First-principles data

Zn$_{6}$S$_{4}$SeTe in Cm, neutral point defect V$_{\mathrm{Zn}}$ (site 5 of 6), supercell of 36 atoms
functional: r²SCAN
avg. 1NN radial relaxation around the defect (+ outward, − inward): 0.029 Å
max. displacement of host atoms: 0.117 Å

PuPt2 in Fd-3m, neutral Pu-on-Pt antisite, 24-atom cell
functional: PBEsol
avg. 1NN radial relaxation around the defect (+ outward, − inward): 0.013 Å
max. displacement of host atoms: 0.129 Å

RhAgGeS$_{4}$ in Imma, neutral point defect V$_{\mathrm{Rh}}$, supercell of 28 atoms
functional: r²SCAN
avg. 1NN radial relaxation around the defect (+ outward, − inward): 0.103 Å
max. displacement of host atoms: 0.138 Å

Hf₂WIrO₈ in #65, neutral hafnium vacancy defect, 24-atom supercell
functional: r²SCAN
avg. 1NN radial relaxation around the defect (+ outward, − inward): 0.137 Å
max. displacement of host atoms: 0.246 Å

VRuIr6 in P4/mmm, neutral Ir-on-Ru antisite, 32-atom cell
functional: r²SCAN
avg. 1NN radial relaxation around the defect (+ outward, − inward): 0.011 Å
max. displacement of host atoms: 0.012 Å

BaHSI in P6$_{3}$mc, neutral point defect V$_{\mathrm{S}}$, supercell of 32 atoms
functional: HSE06
avg. 1NN radial relaxation around the defect (+ outward, − inward): -1.700 Å
max. displacement of host atoms: 1.700 Å

SnAl$_{3}$Ga$_{2}$Sr$_{5}$ in P$\bar{6}$m2, neutral point defect Ga$_{\mathrm{Al}}$, supercell of 33 atoms
functional: r²SCAN
avg. 1NN radial relaxation around the defect (+ outward, − inward): 0.004 Å
max. displacement of host atoms: 0.021 Å

Zr4Ru in I4/m, neutral Ru vacancy, 25-atom cell
functional: r²SCAN
avg. 1NN radial relaxation around the defect (+ outward, − inward): -0.081 Å
max. displacement of host atoms: 0.092 Å

Cu$_{3}$MoTi$_{4}$ in P4/mmm, neutral point defect V$_{\mathrm{Cu}}$ (next to 6 Cu and 8 Ti), supercell of 32 atoms
functional: r²SCAN
avg. 1NN radial relaxation around the defect (+ outward, − inward): -0.046 Å
max. displacement of host atoms: 0.097 Å

ScLa$_{3}$O in Pm$\bar{3}$m, neutral point defect V$_{\mathrm{La}}$, supercell of 35 atoms
functional: r²SCAN
avg. 1NN radial relaxation around the defect (+ outward, − inward): 0.180 Å
max. displacement of host atoms: 0.185 Å

Pb3SnSeTe3 in Pmm2, neutral Te-on-Se antisite, 32-atom cell
functional: r²SCAN
avg. 1NN radial relaxation around the defect (+ outward, − inward): 0.083 Å
max. displacement of host atoms: 0.177 Å

Ti3Mo2Cu in P4/mmm, neutral Cu-on-Mo antisite, 24-atom cell
functional: r²SCAN
avg. 1NN radial relaxation around the defect (+ outward, − inward): 0.009 Å
max. displacement of host atoms: 0.026 Å

Ti3Ta4SiC4 in P3m1, neutral Ta-on-Ti antisite (site 3 of 3), 48-atom cell
functional: r²SCAN
avg. 1NN radial relaxation around the defect (+ outward, − inward): 0.015 Å
max. displacement of host atoms: 0.020 Å

Ni$_{13}$Cr$_{2}$ in P$\bar{1}$, neutral point defect V$_{\mathrm{Ni}}$ (site 5 of 7), supercell of 30 atoms
functional: r²SCAN
avg. 1NN radial relaxation around the defect (+ outward, − inward): -0.031 Å
max. displacement of host atoms: 0.142 Å

ordered Ga$_{0.375}$Al$_{0.625}$As in Pmm2, neutral point defect V$_{\mathrm{As}}$ (site 5 of 6), supercell of 64 atoms
functional: r²SCAN
avg. 1NN radial relaxation around the defect (+ outward, − inward): -0.238 Å
max. displacement of host atoms: 0.306 Å

PtY$_{2}$N$_{2}$ in I4/mmm, neutral point defect V$_{\mathrm{N}}$, supercell of 25 atoms
functional: r²SCAN
avg. 1NN radial relaxation around the defect (+ outward, − inward): 0.037 Å
max. displacement of host atoms: 0.227 Å